First-principles data

[HSE06 hybrid DFT] Mg6Sb2N (No. 225): energy of formation = -0.43 eV/atom
[HSE06 hybrid DFT] Sc3HfAl8 (Cm), neutral Al vacancy (site 2 of 4), 36-atom cell: density of states within about 0.4 eV of the Fermi level = 0.440 states/eV per atom